crystal & case & theory & remark & change in transition-state energy from the clean surface, with both energies relative to the gas [eV] \\
\hline
the reaction Cu(dmap)2* → Cu(CH3N(CH3)CH2C(CH3)O)(dmap)* + H* on Al-terminated θ-CuAl2(001) precovered with 5.5 C2H5 per nm² & 1.83 nm² cell, dmap: 1-dimethylamino-2-propoxide & r2SCAN+rVV10//rev-vdW-DF2 & the same calculation in rev-vdW-DF2 missed its lab check on clean surfaces' barriers; the surface itself rearranges; the layer rearranges into a higher form than its reference, and a lower one may exist; the clean surface was searched harder than the layer & 3.94 \\